According to Boltzmann equation in PBEsol, lead metavanadate (PbV2O6) (P-3, no. 147) (temperature: 300) has an average phonon thermal conductivity at 300 K from Boltzmann transport with the PBEsol functional of 2.97 W/mK. According to Boltzmann equation in PBEsol, Sm2O2Te (I4/mmm, no. 139) (temperature: 300) has an average phonon thermal conductivity at 300 K from Boltzmann transport with the PBEsol functional of 6.12 W/mK, a smallest principal value of the PBEsol BTE lattice thermal conductivity tensor at 300 K of 2.65 W/mK, a ratio of highest to lowest directional lattice thermal conductivity at 300 K from the Boltzmann transport equation with PBEsol of 2.96, an average fractional linewidth Γ/ω at T = 300 K from the phonon BTE with PBEsol force constants of 1.5 % and a relative contribution of phonon coherences to the lattice thermal conductivity at 300 K (BTE, PBEsol) of 2 %. According to Boltzmann equation in PBEsol, Zn2AlTaN4 (I-4, no. 82) (temperature: 300, grain: 20) has an average phonon thermal conductivity at 300 K from Boltzmann transport with the PBEsol functional of 44.56 W/mK and a PBEsol lattice thermal conductivity at 300 K for a grain size of 20 nm of 5.10 W/mK. According to Boltzmann equation in PBEsol, SrGeS2 (P21/m, no. 11) (temperature: 300) has an average phonon thermal conductivity at 300 K from Boltzmann transport with the PBEsol functional of 4.25 W/mK.